First-principles data

crystal, case, functional, remark, result
V_O with added N near the a-Al₂O₃/a-InGaZn₄O₇ interface, at a depth of 1.9 Å in amorphous Al₂O₃ from interface 1, HSE, one site in one model; this method missed its lab check, (0/-1) charge transition level above the VBM of amorphous InGaZn₄O₇ 1.90 eV
"O vacancy with 2 neighboring O replaced by 2 N, near the a-HfO₂/a-InGaZn₄O₇ interface", at a depth of 0.6 Å in amorphous InGaZn₄O₇ from interface 1, TASK, one site in one model; one charge is only metastable; the glass itself may hold the carrier; the defect moves or rebonds away from this site; includes a wider rearrangement of the stack; the same calculation in HSE06 missed its lab check, (+4/+2) charge transition level above the VBM of amorphous InGaZn₄O₇ -0.04 eV